Relaxed structures from a DFT study of Ta on Si's site at the Si core of the basal 30° Shockley partial in SiC (P63mc)

They can include metastable forms and reference structures, such as a clean host or a free molecule. Learned potentials proposed many of the starting structures, and made any amorphous part.

The defect in the dipole's cell (C448Si447Ta, net moment 1 μB), relaxed in r2SCAN:
896
Lattice="19.1785 -20.1684 -0.681 18.2296 20.1684 0.7312 0 0 12.3107" pbc="T T T"
Si 11.868 0.265 0.048
Si 17.144 0.311 0.034
Si 20.818 -2.199 0.135
C 15.395 -0.33 0.089
C 17.276 -17.96 0.187
Si 20.837 -17.333 0.192
C 20.889 -15.442 0.246
C 20.897 -5.353 0.243
Si 19.105 -4.729 0.23
C 19.052 -2.833 0.16
C 24.435 -2.8 0.188
Si 15.491 -2.219 0.195
Si 26.214 -2.146 0.203
C 15.553 -15.437 0.281
Si 19.115 -14.809 0.257
C 19.142 -12.914 0.289
C 24.502 -12.927 0.313
Si 15.584 -12.288 0.323
Si 20.926 -12.29 0.29
C 15.593 -10.403 0.324
C 20.933 -10.398 0.302
Si 17.369 -9.772 0.301
Si 22.714 -9.763 0.323
C 17.362 -7.879 0.285
C 22.706 -7.861 0.317
Si 15.583 -7.26 0.299
Si 20.919 -7.244 0.284
C 15.563 -5.375 0.273
Si 13.782 -4.755 0.312
Si 24.474 -4.698 0.28
C 13.742 -2.862 0.277
Si 10.25 -2.317 0.338
C 13.805 -12.903 0.364
C 10.255 -10.39 0.429
C 26.288 -10.404 0.384
Si 12.035 -9.773 0.376
C 12.033 -7.891 0.357
Si 10.253 -7.283 0.418
Si 26.285 -7.214 0.392
C 10.25 -5.412 0.422
C 26.281 -5.302 0.359
Si 28.071 -9.77 0.45
C 28.067 -7.858 0.476
Si 8.479 -4.783 0.496
Si 29.898 -4.706 0.543
C 8.487 -2.905 0.536
C 31.676 -5.356 0.595
C 29.946 -2.811 0.603
Si 4.999 -2.221 0.65
Si 8.667 0.248 0.592
C 3.221 -2.844 0.665
Si 31.769 -2.212 0.685
C 5.075 -0.327 0.748
C 31.907 -0.335 0.827
Si 3.327 0.312 0.775
Si 35.426 0.318 0.833
Si 30.173 0.312 0.905
C 3.427 2.203 0.871
Si 7.051 2.787 0.937
C 8.848 2.115 0.989
C 30.317 2.172 0.991
Si 33.745 2.841 0.953
C 7.09 4.685 0.995
Si 5.303 5.338 0.963
Si 7.112 7.86 1.04
Ta 28.366 2.848 1.148
Si 10.697 5.296 1.122
Si 32.018 5.373 1.065
C 10.689 7.211 1.124
C 28.472 4.925 1.172
Si 26.685 5.447 1.249
C 26.689 7.32 1.237
Si 12.472 7.852 1.206
Si 28.485 7.901 1.176
C 12.464 9.752 1.216
Si 24.925 10.403 1.23
C 24.928 12.284 1.224
Si 12.474 12.919 1.247
C 25.008 2.256 1.325
C 12.496 4.683 1.259
C 23.178 4.756 1.327
Si 16.075 5.349 1.329
Si 21.399 5.374 1.346
C 16.051 7.245 1.284
C 21.38 7.266 1.312
Si 17.826 7.876 1.306
Si 23.15 7.899 1.287
C 17.817 9.764 1.293
C 23.148 9.778 1.268
Si 14.249 10.387 1.262
Si 19.596 10.399 1.293
C 14.254 12.287 1.281
C 19.604 12.292 1.3
Si 17.828 12.914 1.308
Si 23.158 12.91 1.271
C 17.854 14.803 1.338
C 23.174 14.793 1.301
Si 16.083 15.434 1.337
Si 21.41 15.431 1.337
Si 25.075 0.354 1.443
C 14.339 2.189 1.424
C 19.703 2.216 1.432
Si 12.523 2.786 1.355
Si 17.915 2.837 1.43
Si 23.219 2.87 1.378
C 17.863 4.726 1.361
C 16.135 17.33 1.398
Si 17.925 17.962 1.415
C 23.344 -0.295 1.53
Si 19.805 0.321 1.538
C 18.008 19.857 1.492
C 18.058 -0.322 1.577
Si 14.452 0.298 1.602
C 19.935 -17.96 1.717
Si 18.171 -17.33 1.734
C 16.394 -2.846 1.733
C 21.73 -2.822 1.697
Si 18.15 -2.21 1.688
Si 23.502 -2.182 1.692
C 12.663 -0.351 1.695
C 18.217 -15.44 1.79
Si 16.448 -14.807 1.819
Si 21.793 -14.815 1.795
C 21.819 -12.916 1.827
Si 18.252 -12.29 1.832
Si 23.607 -12.294 1.849
C 18.26 -10.402 1.839
Si 20.039 -9.768 1.838
C 14.695 -7.879 1.847
C 20.031 -7.872 1.825
Si 18.248 -7.253 1.817
C 18.226 -5.364 1.781
C 23.582 -5.335 1.82
Si 16.442 -4.739 1.793
Si 21.782 -4.718 1.776
C 27.209 -2.729 1.818
Si 12.828 -2.234 1.808
C 16.472 -12.913 1.852
Si 12.925 -12.269 1.915
C 12.929 -10.393 1.906
C 23.61 -10.396 1.868
Si 14.703 -9.769 1.866
Si 25.394 -9.761 1.913
C 25.388 -7.849 1.92
Si 12.913 -7.265 1.884
Si 23.598 -7.231 1.861
C 12.895 -5.378 1.868
Si 11.114 -4.757 1.944
Si 27.192 -4.661 1.905
Si 9.363 -9.771 1.976
C 9.362 -7.895 1.963
Si 7.589 -7.274 2.023
Si 28.966 -7.228 2.034
C 7.598 -5.399 2.046
C 11.067 -2.831 1.951
C 28.977 -5.323 2.051
Si 5.838 -4.749 2.105
Si 7.665 -2.258 2.117
Si 29.055 -2.172 2.144
Si 32.584 -4.73 2.16
C 5.877 -2.855 2.163
C 32.638 -2.837 2.229
Si 2.349 -2.209 2.215
C 7.827 -0.367 2.195
Si 34.435 -2.205 2.264
C 2.422 -0.314 2.292
Si 0.67 0.318 2.313
Si 6.026 0.287 2.276
C 29.268 -0.307 2.446
C 34.527 -0.31 2.362
Si 32.768 0.321 2.393
Si 27.637 0.556 2.393
C 6.127 2.175 2.443
Si 4.345 2.82 2.428
C 32.856 2.213 2.493
C 4.395 4.713 2.486
Si 9.781 2.727 2.619
Si 31.103 2.861 2.554
C 9.791 4.645 2.625
C 31.124 4.751 2.608
Si 8.001 5.309 2.558
C 8.008 7.221 2.584
Si 29.372 5.433 2.699
C 29.378 7.312 2.716
Si 9.792 7.848 2.652
C 9.787 9.754 2.679
Si 11.569 10.39 2.745
C 25.815 4.793 2.811
Si 13.394 5.328 2.8
C 13.374 7.23 2.761
C 24.036 7.286 2.826
Si 15.153 7.865 2.811
Si 20.49 7.886 2.848
Si 25.809 7.914 2.784
C 15.144 9.757 2.807
C 20.485 9.771 2.831
C 25.812 9.786 2.764
Si 16.925 10.393 2.829
Si 22.261 10.404 2.811
C 11.57 12.297 2.772
C 16.933 12.289 2.842
C 22.267 12.292 2.812
Si 15.154 12.912 2.83
Si 20.495 12.915 2.84
C 11.606 2.135 2.897
C 22.352 2.231 2.937
C 27.521 2.303 2.935
Si 25.799 2.916 2.885
C 15.189 4.713 2.869
C 20.523 4.737 2.897
Si 18.742 5.361 2.892
Si 24.045 5.402 2.854
C 18.718 7.255 2.852
C 15.181 14.803 2.861
C 20.517 14.801 2.87
Si 18.75 15.435 2.887
C 18.797 17.329 2.944
C 26.046 -0.257 2.985
C 17.035 2.206 2.978
Si 15.237 2.824 2.952
Si 20.572 2.849 2.956
C 15.403 -0.334 3.133
C 20.698 -0.311 3.096
Si 17.149 0.31 3.091
Si 22.444 0.336 3.051
C 19.05 -2.834 3.241
Si 20.814 -2.199 3.216
C 17.276 -17.958 3.264
Si 20.839 -17.333 3.268
C 20.89 -15.442 3.323
Si 19.115 -14.809 3.333
C 15.564 -5.375 3.347
C 20.896 -5.354 3.322
Si 19.104 -4.729 3.309
C 13.743 -2.866 3.334
C 24.446 -2.79 3.265
Si 15.492 -2.222 3.26
Si 26.234 -2.126 3.28
Si 11.792 0.255 3.296
C 15.555 -15.435 3.358
C 13.808 -12.902 3.44
C 19.142 -12.913 3.366
C 24.5 -12.923 3.39
Si 15.587 -12.288 3.399
Si 20.926 -12.29 3.367
C 15.593 -10.403 3.399
C 20.932 -10.398 3.379
Si 17.37 -9.772 3.378
Si 22.714 -9.764 3.401
C 12.033 -7.89 3.434
C 17.363 -7.879 3.361
C 22.706 -7.863 3.396
Si 15.583 -7.26 3.376
Si 20.918 -7.245 3.362
C 26.283 -5.302 3.436
Si 13.783 -4.757 3.385
Si 24.478 -4.692 3.357
C 10.254 -10.381 3.509
C 26.288 -10.404 3.462
Si 12.036 -9.771 3.452
Si 28.071 -9.77 3.528
Si 10.252 -7.285 3.486
Si 26.285 -7.214 3.469
C 10.248 -5.414 3.493
C 28.067 -7.858 3.554
Si 8.476 -4.789 3.585
Si 29.895 -4.706 3.626
C 8.475 -2.916 3.646
Si 10.229 -2.316 3.598
C 31.673 -5.356 3.675
C 3.221 -2.844 3.736
C 29.938 -2.811 3.694
Si 5 -2.221 3.719
Si 31.75 -2.192 3.77
C 5.084 -0.326 3.791
Si 3.331 0.312 3.832
Si 8.594 0.263 3.841
C 31.859 -0.296 3.924
Si 35.427 0.32 3.911
C 3.43 2.202 3.946
Si 30.101 0.352 3.998
Si 7.037 2.803 4.022
Si 33.747 2.844 4.033
Si 5.3 5.343 4.041
C 8.813 2.139 4.085
C 30.205 2.244 4.103
C 7.082 4.695 4.074
Si 32.021 5.376 4.142
Si 7.111 7.86 4.117
C 10.218 -0.506 4.16
Si 10.699 5.296 4.196
C 10.69 7.211 4.2
Si 28.479 2.938 4.305
C 12.502 4.688 4.33
C 28.487 4.813 4.255
Si 26.71 5.421 4.327
C 26.707 7.301 4.312
Si 12.472 7.851 4.283
Si 28.487 7.916 4.256
C 12.465 9.751 4.294
C 23.147 9.779 4.346
Si 14.248 10.388 4.339
Si 24.924 10.405 4.308
C 24.928 12.286 4.302
Si 12.473 12.919 4.326
Si 23.158 12.911 4.346
C 24.955 2.26 4.429
Si 12.536 2.796 4.426
C 17.861 4.725 4.439
C 23.171 4.756 4.408
Si 16.073 5.348 4.407
Si 21.397 5.376 4.425
C 16.05 7.244 4.363
C 21.379 7.267 4.39
Si 17.825 7.876 4.384
Si 23.149 7.9 4.366
C 17.817 9.765 4.371
Si 19.595 10.399 4.371
C 14.254 12.288 4.359
C 19.603 12.292 4.378
Si 17.828 12.914 4.386
C 17.854 14.803 4.417
C 23.174 14.794 4.374
Si 16.083 15.436 4.415
Si 21.41 15.432 4.412
Si 25.104 0.369 4.505
C 14.356 2.191 4.496
C 19.699 2.215 4.51
Si 17.911 2.835 4.508
Si 23.197 2.868 4.467
C 16.136 17.331 4.476
Si 17.925 17.963 4.493
C 23.357 -0.291 4.591
Si 19.795 0.32 4.618
C 18.007 19.858 4.572
C 18.04 -0.32 4.658
Si 14.537 0.297 4.664
C 19.938 -17.96 4.794
Si 18.173 -17.33 4.811
C 16.383 -2.842 4.812
C 21.732 -2.821 4.772
Si 18.143 -2.209 4.766
Si 23.503 -2.176 4.765
C 12.847 -0.366 4.752
C 18.219 -15.44 4.867
Si 16.449 -14.805 4.897
Si 21.791 -14.811 4.873
C 16.472 -12.911 4.93
C 21.818 -12.913 4.905
Si 18.253 -12.289 4.91
Si 23.606 -12.294 4.928
C 18.26 -10.401 4.917
C 23.61 -10.396 4.947
Si 14.708 -9.775 4.944
Si 20.039 -9.768 4.915
C 14.706 -7.892 4.924
C 20.03 -7.871 4.903
Si 18.246 -7.252 4.894
Si 23.598 -7.231 4.938
C 12.928 -5.417 4.945
C 18.222 -5.364 4.859
C 23.583 -5.335 4.895
Si 16.436 -4.737 4.872
Si 21.783 -4.717 4.853
C 27.197 -2.731 4.898
Si 12.874 -2.261 4.882
Si 12.927 -12.27 4.99
C 12.93 -10.393 4.984
Si 25.394 -9.76 4.991
C 9.364 -7.886 5.042
C 25.388 -7.848 4.998
Si 12.931 -7.284 4.961
Si 11.154 -4.836 5.019
Si 27.189 -4.66 4.983
C 11.168 -3.007 5.021
Si 9.364 -9.765 5.055
Si 7.587 -7.275 5.103
Si 28.965 -7.228 5.112
C 7.59 -5.403 5.126
C 28.973 -5.324 5.13
Si 5.829 -4.755 5.184
Si 32.584 -4.726 5.235
C 5.844 -2.869 5.242
Si 7.602 -2.25 5.199
Si 29.023 -2.148 5.221
C 32.638 -2.83 5.3
Si 2.356 -2.209 5.292
Si 34.436 -2.203 5.339
C 7.616 -0.357 5.295
C 2.441 -0.313 5.368
C 34.529 -0.308 5.435
Si 0.678 0.317 5.39
Si 5.93 0.304 5.367
C 29.161 -0.259 5.511
Si 32.776 0.33 5.463
C 6.102 2.189 5.524
Si 4.335 2.832 5.508
C 32.855 2.22 5.566
Si 31.106 2.867 5.634
C 4.389 4.721 5.564
Si 8.002 5.31 5.635
Si 9.8 2.74 5.687
C 9.796 4.652 5.702
C 31.13 4.756 5.688
C 8.008 7.222 5.662
Si 9.793 7.848 5.73
C 27.585 2.381 5.826
Si 29.376 5.434 5.767
C 13.373 7.228 5.839
C 29.379 7.307 5.781
C 9.787 9.754 5.757
C 25.814 9.783 5.839
Si 11.569 10.39 5.823
C 11.569 12.297 5.85
C 10.245 -0.515 5.9
Si 25.829 2.931 5.919
C 15.187 4.712 5.95
C 25.818 4.801 5.885
Si 13.391 5.325 5.881
Si 24.046 5.403 5.928
C 18.718 7.256 5.93
C 24.039 7.287 5.902
Si 15.152 7.864 5.889
Si 20.49 7.886 5.927
Si 25.816 7.908 5.857
C 15.143 9.757 5.885
C 20.484 9.772 5.909
Si 16.924 10.393 5.907
Si 22.261 10.405 5.889
C 16.932 12.29 5.92
C 22.268 12.293 5.89
Si 15.153 12.913 5.908
Si 20.496 12.916 5.917
C 15.18 14.805 5.938
C 20.519 14.803 5.947
C 25.946 -0.282 6.049
C 11.637 2.154 5.956
C 22.341 2.229 6.021
Si 15.233 2.823 6.032
Si 20.566 2.847 6.038
C 20.522 4.736 5.975
Si 18.741 5.361 5.97
Si 18.751 15.436 5.965
C 18.8 17.33 6.021
Si 22.452 0.335 6.12
Si 27.589 0.556 6.146
C 17.031 2.206 6.059
C 15.394 -0.33 6.244
C 20.704 -0.313 6.17
Si 11.869 0.265 6.203
Si 17.144 0.311 6.189
C 17.276 -17.957 6.34
Si 20.839 -17.332 6.347
C 19.051 -2.834 6.316
C 24.432 -2.799 6.343
Si 20.816 -2.2 6.291
C 15.557 -15.434 6.436
C 20.889 -15.442 6.401
Si 19.116 -14.809 6.411
C 19.142 -12.913 6.444
Si 20.926 -12.289 6.445
C 17.363 -7.878 6.44
Si 20.919 -7.244 6.44
C 15.563 -5.375 6.428
C 20.897 -5.353 6.399
Si 19.105 -4.729 6.386
Si 24.473 -4.696 6.435
C 13.742 -2.862 6.432
Si 15.491 -2.219 6.35
Si 26.208 -2.136 6.354
C 13.808 -12.901 6.518
C 24.502 -12.927 6.468
Si 15.587 -12.287 6.478
C 15.594 -10.402 6.48
C 20.933 -10.398 6.457
C 26.288 -10.404 6.539
Si 12.037 -9.771 6.531
Si 17.37 -9.771 6.457
Si 22.714 -9.763 6.479
C 12.033 -7.89 6.512
C 22.706 -7.861 6.473
Si 15.583 -7.26 6.454
Si 26.285 -7.212 6.547
C 26.281 -5.3 6.515
Si 13.782 -4.755 6.468
Si 10.25 -2.317 6.493
C 10.256 -10.385 6.584
Si 28.07 -9.77 6.606
C 28.066 -7.857 6.632
Si 10.253 -7.283 6.574
C 10.25 -5.411 6.578
Si 8.479 -4.783 6.652
Si 29.896 -4.7 6.697
C 8.487 -2.905 6.691
Si 8.667 0.248 6.747
C 31.673 -5.352 6.75
C 3.221 -2.845 6.82
C 29.941 -2.801 6.756
Si 4.999 -2.221 6.805
Si 31.756 -2.192 6.841
C 5.075 -0.327 6.903
Si 3.327 0.313 6.93
C 31.883 -0.297 6.986
Si 35.425 0.32 6.987
C 3.428 2.203 7.026
Si 30.146 0.348 7.06
C 8.848 2.115 7.144
Si 7.051 2.788 7.092
Si 33.747 2.846 7.109
Si 5.304 5.338 7.118
C 30.208 2.248 7.172
C 7.09 4.685 7.15
Si 32.023 5.377 7.221
Si 7.111 7.86 7.195
Si 28.488 2.987 7.3
C 28.496 4.84 7.32
Si 10.697 5.296 7.277
C 10.689 7.211 7.279
Si 28.488 7.911 7.33
C 12.496 4.683 7.415
Si 26.711 5.425 7.4
C 16.05 7.245 7.44
C 26.708 7.302 7.39
Si 12.472 7.852 7.361
Si 23.151 7.899 7.443
C 12.464 9.752 7.371
C 17.817 9.765 7.449
C 23.148 9.778 7.423
Si 14.248 10.388 7.417
Si 19.595 10.4 7.449
Si 24.925 10.402 7.385
C 14.253 12.289 7.437
C 24.928 12.283 7.38
Si 12.472 12.921 7.403
Si 23.158 12.91 7.426
C 24.986 2.253 7.48
Si 12.523 2.786 7.51
Si 23.212 2.866 7.534
C 17.861 4.726 7.516
C 23.177 4.754 7.482
Si 16.074 5.349 7.485
Si 21.399 5.374 7.502
C 21.381 7.266 7.467
Si 17.825 7.876 7.461
C 19.603 12.293 7.455
Si 17.827 12.915 7.463
C 17.853 14.804 7.494
C 23.174 14.793 7.456
Si 16.082 15.437 7.492
Si 21.41 15.431 7.492
Si 25.072 0.354 7.598
C 14.339 2.189 7.579
C 19.695 2.215 7.588
Si 17.911 2.837 7.586
C 16.134 17.332 7.552
Si 17.924 17.963 7.57
C 18.006 19.858 7.647
C 18.058 -0.322 7.733
C 23.342 -0.297 7.687
Si 19.804 0.32 7.694
Si 18.149 -2.211 7.843
Si 23.501 -2.182 7.847
Si 14.451 0.298 7.757
C 19.937 -17.96 7.87
Si 18.175 -17.329 7.887
C 18.219 -15.439 7.944
C 18.226 -5.365 7.937
Si 16.441 -4.739 7.949
Si 21.782 -4.718 7.932
C 16.393 -2.846 7.889
C 21.73 -2.822 7.853
C 12.663 -0.351 7.851
Si 16.45 -14.805 7.975
Si 21.794 -14.815 7.95
C 16.473 -12.912 8.008
C 21.819 -12.916 7.982
Si 18.253 -12.29 7.988
Si 23.607 -12.294 8.005
C 18.261 -10.401 7.994
C 23.61 -10.396 8.024
Si 14.704 -9.77 8.022
Si 20.039 -9.768 7.993
C 14.695 -7.879 8.002
C 20.031 -7.871 7.98
Si 12.914 -7.265 8.039
Si 18.248 -7.253 7.972
Si 23.598 -7.23 8.017
C 12.895 -5.378 8.023
C 23.582 -5.334 7.976
C 27.208 -2.72 7.972
Si 12.828 -2.234 7.964
Si 12.927 -12.271 8.069
C 12.929 -10.394 8.062
Si 9.363 -9.77 8.132
Si 25.394 -9.76 8.069
C 9.361 -7.895 8.118
C 25.388 -7.848 8.075
Si 11.114 -4.757 8.1
Si 27.192 -4.655 8.059
C 11.067 -2.831 8.107
Si 7.589 -7.273 8.178
Si 28.966 -7.226 8.188
C 7.598 -5.398 8.201
C 28.976 -5.32 8.205
Si 5.838 -4.749 8.261
Si 32.583 -4.725 8.312
C 5.877 -2.855 8.318
Si 7.665 -2.258 8.273
Si 29.055 -2.159 8.297
C 32.635 -2.827 8.378
Si 2.349 -2.209 8.369
Si 34.435 -2.203 8.418
C 7.827 -0.367 8.35
C 2.423 -0.314 8.446
Si 6.027 0.288 8.432
C 34.527 -0.308 8.515
Si 0.671 0.318 8.467
Si 27.64 0.551 8.5
C 29.28 -0.292 8.607
Si 32.769 0.328 8.55
C 6.127 2.175 8.599
C 32.857 2.219 8.64
Si 4.346 2.82 8.583
C 4.395 4.713 8.641
Si 31.108 2.863 8.708
Si 8.001 5.309 8.714
C 8.008 7.221 8.739
C 27.62 2.377 8.821
Si 9.781 2.727 8.775
C 9.791 4.645 8.781
C 31.131 4.753 8.765
Si 29.378 5.431 8.847
Si 9.792 7.848 8.808
C 9.787 9.754 8.834
C 13.374 7.23 8.916
C 29.379 7.305 8.859
Si 25.816 7.907 8.936
C 25.814 9.78 8.916
Si 11.569 10.391 8.9
C 11.569 12.298 8.926
Si 25.85 2.92 8.977
C 15.189 4.713 9.024
C 25.826 4.793 8.957
Si 13.394 5.329 8.956
Si 18.741 5.361 9.047
Si 24.051 5.399 9.003
C 18.718 7.255 9.007
C 24.041 7.284 8.979
Si 15.153 7.865 8.967
Si 20.49 7.886 9.003
C 15.143 9.758 8.962
C 20.484 9.771 8.986
Si 16.925 10.394 8.985
Si 22.26 10.404 8.966
C 16.932 12.29 8.998
C 22.267 12.292 8.967
Si 15.153 12.914 8.985
Si 20.495 12.915 8.995
C 15.179 14.806 9.016
C 20.517 14.802 9.025
Si 18.75 15.435 9.042
C 11.606 2.135 9.052
C 17.034 2.206 9.134
C 22.341 2.229 9.087
Si 15.236 2.824 9.108
Si 20.566 2.848 9.11
C 20.522 4.737 9.052
C 18.797 17.329 9.098
C 26.059 -0.243 9.154
Si 17.148 0.31 9.247
Si 22.446 0.335 9.208
C 15.403 -0.334 9.289
C 20.7 -0.312 9.253
C 17.283 -17.958 9.415
Si 20.839 -17.333 9.423
C 19.05 -2.834 9.397
C 24.45 -2.786 9.419
Si 15.491 -2.223 9.415
Si 20.814 -2.2 9.371
Si 26.239 -2.117 9.438
C 15.557 -15.435 9.513
C 20.89 -15.442 9.479
Si 19.115 -14.81 9.489
C 19.142 -12.914 9.522
C 24.5 -12.923 9.546
Si 20.926 -12.29 9.523
C 20.933 -10.398 9.535
Si 17.37 -9.772 9.534
C 17.363 -7.879 9.516
Si 15.583 -7.26 9.532
Si 20.918 -7.244 9.518
C 15.564 -5.375 9.503
C 20.896 -5.353 9.478
Si 13.783 -4.757 9.54
Si 19.104 -4.729 9.465
Si 24.48 -4.69 9.512
C 13.743 -2.866 9.489
Si 11.792 0.255 9.451
C 13.809 -12.902 9.596
Si 15.587 -12.288 9.555
C 15.594 -10.403 9.555
C 26.288 -10.404 9.617
Si 12.037 -9.772 9.608
Si 22.714 -9.764 9.556
C 12.033 -7.89 9.589
C 22.706 -7.862 9.551
Si 10.253 -7.285 9.642
Si 26.286 -7.213 9.624
C 10.248 -5.414 9.648
C 26.283 -5.3 9.59
C 10.255 -10.384 9.661
Si 28.071 -9.769 9.683
C 28.067 -7.857 9.709
Si 8.476 -4.789 9.74
C 31.674 -5.356 9.827
Si 29.896 -4.705 9.778
C 8.475 -2.916 9.802
C 29.94 -2.809 9.844
Si 10.229 -2.316 9.754
C 3.221 -2.844 9.891
Si 5 -2.221 9.874
Si 31.754 -2.192 9.926
C 5.084 -0.326 9.946
Si 3.331 0.312 9.988
Si 8.594 0.263 9.996
C 31.87 -0.298 10.082
Si 35.431 0.319 10.065
C 3.43 2.202 10.101
Si 30.115 0.349 10.154
C 8.812 2.139 10.241
C 30.222 2.24 10.247
Si 7.037 2.803 10.177
Si 33.756 2.843 10.181
C 7.082 4.695 10.23
Si 5.3 5.343 10.197
C 10.218 -0.506 10.316
Si 28.499 2.941 10.309
Si 32.022 5.376 10.299
Si 7.111 7.86 10.273
C 28.491 4.811 10.394
Si 10.699 5.296 10.352
C 10.69 7.211 10.355
Si 12.472 7.851 10.439
Si 28.488 7.913 10.407
C 12.464 9.752 10.449
C 24.966 2.261 10.532
C 12.502 4.688 10.486
Si 26.714 5.419 10.475
C 16.05 7.244 10.518
C 21.38 7.267 10.544
C 26.708 7.298 10.469
Si 17.826 7.876 10.539
Si 23.15 7.899 10.518
C 17.817 9.764 10.526
C 23.148 9.778 10.5
Si 14.248 10.388 10.495
Si 19.596 10.399 10.527
Si 24.925 10.404 10.46
C 14.254 12.288 10.514
C 19.604 12.292 10.533
C 24.928 12.285 10.455
Si 12.473 12.919 10.48
Si 17.828 12.914 10.541
Si 23.158 12.911 10.501
C 23.174 14.794 10.529
Si 12.536 2.796 10.582
Si 23.203 2.869 10.6
C 17.861 4.725 10.594
C 23.175 4.756 10.557
Si 16.073 5.348 10.563
Si 21.398 5.376 10.577
C 17.854 14.803 10.572
Si 16.083 15.435 10.57
Si 21.41 15.432 10.567
C 16.137 17.33 10.628
Si 17.926 17.962 10.647
Si 25.118 0.372 10.661
C 14.355 2.191 10.652
C 19.7 2.215 10.667
Si 17.911 2.835 10.664
C 18.009 19.857 10.725
C 18.041 -0.32 10.813
C 23.369 -0.289 10.751
Si 14.536 0.297 10.819
Si 19.796 0.32 10.773
C 19.938 -17.961 10.95
C 21.735 -2.82 10.928
Si 18.143 -2.209 10.922
Si 23.507 -2.175 10.92
C 12.847 -0.366 10.907
Si 18.173 -17.332 10.967
C 18.218 -15.441 11.023
Si 21.79 -14.811 11.029
C 18.222 -5.364 11.015
C 23.584 -5.334 11.05
Si 16.436 -4.737 11.027
Si 21.785 -4.717 11.008
C 16.383 -2.842 10.968
Si 12.874 -2.261 11.038
Si 16.448 -14.807 11.054
C 16.471 -12.912 11.086
C 21.818 -12.914 11.06
Si 12.925 -12.271 11.145
Si 18.252 -12.29 11.066
Si 23.606 -12.294 11.083
C 12.929 -10.393 11.139
C 18.26 -10.401 11.072
C 23.61 -10.396 11.102
Si 14.708 -9.776 11.1
Si 20.039 -9.768 11.071
Si 25.394 -9.761 11.146
C 14.706 -7.892 11.08
C 20.03 -7.872 11.058
Si 12.93 -7.285 11.117
Si 18.246 -7.252 11.05
Si 23.598 -7.231 11.092
C 12.928 -5.418 11.101
Si 27.19 -4.661 11.137
C 27.201 -2.734 11.054
Si 9.365 -9.768 11.21
C 9.364 -7.888 11.197
C 25.389 -7.848 11.152
Si 11.154 -4.836 11.174
C 11.168 -3.007 11.176
Si 7.588 -7.276 11.257
Si 28.966 -7.228 11.266
C 7.59 -5.404 11.281
C 28.975 -5.325 11.283
Si 5.829 -4.755 11.339
Si 32.586 -4.732 11.388
C 5.844 -2.869 11.398
Si 7.602 -2.25 11.354
Si 2.356 -2.209 11.447
Si 29.032 -2.16 11.374
C 32.644 -2.84 11.451
Si 34.439 -2.206 11.494
C 7.615 -0.357 11.451
C 2.441 -0.314 11.523
Si 0.679 0.316 11.545
Si 5.93 0.303 11.523
C 34.539 -0.312 11.589
Si 32.787 0.321 11.619
C 29.18 -0.281 11.667
C 6.102 2.189 11.679
C 32.876 2.213 11.707
C 27.522 2.301 11.716
Si 4.335 2.832 11.663
C 4.389 4.721 11.719
Si 9.799 2.74 11.842
Si 31.131 2.861 11.778
C 31.129 4.751 11.843
Si 8.002 5.31 11.791
C 8.008 7.222 11.817
C 9.796 4.652 11.857
Si 29.376 5.424 11.921
C 29.379 7.305 11.929
Si 9.793 7.848 11.885
C 9.787 9.754 11.912
Si 25.803 2.93 12.031
C 25.817 4.799 12.034
Si 13.392 5.325 12.036
C 13.373 7.228 11.995
Si 15.152 7.864 12.045
Si 25.811 7.914 12.01
C 15.143 9.757 12.04
C 25.813 9.786 11.991
Si 11.569 10.39 11.978
Si 22.261 10.404 12.044
C 11.57 12.297 12.004
C 22.268 12.293 12.045
C 10.244 -0.515 12.055
C 11.637 2.154 12.112
C 15.188 4.712 12.105
C 20.525 4.737 12.129
Si 18.743 5.361 12.125
Si 24.044 5.404 12.08
C 18.719 7.255 12.084
C 24.037 7.287 12.055
Si 20.491 7.886 12.081
C 20.485 9.771 12.064
Si 16.925 10.392 12.062
C 16.933 12.288 12.075
Si 15.154 12.911 12.063
Si 20.496 12.916 12.072
C 15.182 14.802 12.093
C 20.519 14.802 12.103
Si 18.751 15.435 12.12
C 25.966 -0.287 12.224
Si 27.61 0.55 12.247
C 17.033 2.206 12.216
C 22.357 2.231 12.169
Si 15.233 2.823 12.188
Si 20.574 2.848 12.19
C 18.8 17.33 12.177
C 20.708 -0.311 12.324
Si 22.457 0.336 12.274
